formula & symmetry & case & method & remark & result \\
\hline
BaPd$_2$P$_4$ & I4/mmm & - & r²SCAN & - & density of states N(E) averaged over approximately E$_F$ ± 0.2 eV 0.270 states/eV per atom \\
HfSn$_2$Te$_6$ & R$\bar{3}$ & at 2 gigapascals & MN15-L & - & density of states N(E) averaged over approximately E$_F$ ± 0.2 eV 0.547 states/eV per atom \\
ordered Sr$_{0.5}$Ca$_{0.5}$S & P4/mmm & (001) plane strained biaxially by +1.5% & WC & - & V/N 25.3 Å³ per atom \\
Al3GaSe2S2 & Pm & - & PET-OMat-S+D3(BJ) (machine-learned potential) & - & V/N 23.0 Å³ per atom \\
VHfS$_3$Se & P3m1 & - & LDA (VWN) & - & total magnetic moment per atom 0.17 μB/atom \\
InGa$_5$P$_5$Sb & P3m1 & - & GFN1-xTB (tight binding) & without LO-TO splitting & highest phonon wavenumber at q = 0 (without LO–TO splitting) 365 cm⁻¹ \\
ordered Sc$_{0.6}$Ga$_{0.2}$Al$_{0.2}$N & I4mm & - & PET-OMat-S (machine-learned potential) & - & formation energy -1.34 eV per atom \\
Ta$_2$PdAu$_3$ & P4mm & - & HSE & - & calculated band-gap energy 0.00 eV \\
Al2NP & P3m1 & at 3 GPa & r²SCAN & without LO-TO splitting & highest phonon wavenumber at q = 0 (without LO–TO splitting) 790 cm⁻¹ \\
V$_3$Re & Fm$\bar{3}$m & - & r²SCAN & - & density of states N(E) averaged over approximately E$_F$ ± 0.2 eV 0.952 states/eV per atom; ⟨v$_F$⟩ 4.650 10⁵ m/s; polarization-averaged intraband plasma energy 7.155 eV; direction-averaged ρλ 5.546 10⁻¹⁶ Ω m² \\
Sr$_2$ThCu$_2$S$_5$ & C2/m & - & HISS+SOC & - & calculated minimum direct energy gap 2.340 eV; direction-averaged hole mass m$_h$ (harmonic mean) 1.051 m_0 \\
Cd$_2$HgSeTe$_2$ & Imm2 & - & r²SCAN & doubtful: two programs disagree under PBEsol & average κ$_L$ at 300 K 1.093 W/(m K); average κ$_L$ at 300 K (isotopically pure) 1.097 W/(m K) \\
In$_2$Ti$_2$O$_7$ & C2/m & (001) plane strained biaxially by -3% & GGA-PBEsol & - & lowest optical-branch frequency at the BZ center (negative for an imaginary mode) 82.65 cm⁻¹ \\
ordered Ge$_{1.5}$Si$_{1.5}$C & Pmm2 & at 6 gigapascals & GGA-PBEsol & - & calculated band-gap energy 0.00 eV \\
purple plague (gold dialuminide) & - & (001) plane strained biaxially by -1.2% & r2SCAN+SOC & - & density of states N(E) averaged over approximately E$_F$ ± 0.2 eV 0.282 states/eV per atom; ⟨v$_F$⟩ 10.63 10⁵ m/s \\
ordered K$_{0.5}$Na$_{0.5}$CaBr$_3$ & R3 & - & MACE-MPA-0+D3(BJ) (machine-learned potential) & - & lowest optical-branch frequency at the BZ center (negative for an imaginary mode) 43.45 cm⁻¹ \\